Computed values

Q: What does r²SCAN+rVV10 give for one Ar atom in As$_2$Se$_3$ in non-crystalline form (at the transition state in the bottleneck of one simulation cell, centered 2.15 Å from the nearest atom of the unperturbed glass, shortest contact Ar···Se 3.10 Å) (remark: a learned potential made the glass; one of the path's saddles is unconfirmed, so the barrier may be too low; a lower path may be missing; the top is approximate, as no saddle converged)?
A: The harmonic wavenumber ν̃ of the highest-frequency guest mode in a rigid glass matrix is 160 cm^-1 and the guest harm. vib. freq. (2nd highest, glass fixed) is 130 cm^-1.